DFT results

| formula | theory | remark | step-edge diffusion barrier (hopping along the step's foot) [eV] | step-edge crossing barrier for a downward hop, referenced to the adatom at the upper edge [eV] | energy barrier for an adatom at the upper step edge to descend by exchange with a step-edge atom [eV] |
|---|---|---|---|---|---|
| a single Hf adatom at a close-packed step of Cu(100) | RPBE | the same calculation in r2SCAN+rVV10 missed its lab check on barriers; the adatom is metastable, as it's lower once it enters or rearranges the surface | 0.327 | 1.256 | 0.213 |